DFT results

| Compound | Case | Method | Remark | log10 of the molecular desorption rate constant in s⁻¹ at 150 °C |
|---|---|---|---|---|
| bare TiN(100) surface | tricarbonyl(trimethylenemethane)ruthenium adsorbed on a full inhibitor layer of phenylphosphonic acid (bound by PhPO3H2 → PC6H6O3* + ½ H2; 4.5 per nm²), 1.78 nm² supercell | transition-state theory on optB88-vdW//r2SCAN+rVV10 | not checked against measurements; its electronic state is in doubt; with estimated vibrations | 12.6 |
| amorphous SiO2 with 4.1 OH/nm² | tris(tert-butoxy)(hydroxy)silane adsorbed on a full inhibitor layer of (dimethylamino)trimethylsilane (bound by SiMe3(NMe2) + H* → SiC3H9* + C2H7N; 2.8 per nm²), 1.45 nm² supercell | transition-state theory on rev-vdW-DF2//r2SCAN+rVV10 | not checked against measurements; one patch of a glass that a learned potential made; the slab has a lower form; with estimated vibrations | 12.9 |